{"compound": "α-cristobalite SiO2(101) with 4.9 single silanols per nm²", "system": "reaction O-SiMe2(NMe2)* + H2 → O-SiHMe2* + HNMe2 (co-reactant's ligand exchange; following O-H* + SiMe2(NMe2)2 → O-SiMe2(NMe2)* + HNMe2; the grafted Si is bonded to one O of the surface), 1.63 nm² cell", "method": "ωB97M-V//r2SCAN+rVV10", "remark": "r2SCAN+rVV10 missed its lab check on barriers", "forward reaction barrier from the adsorbed state [eV]": 2.15, "energy of the transition state above the separated reactants [eV]": 2.07, "reverse barrier height with respect to the products in their adsorbed state [eV]": 1.42}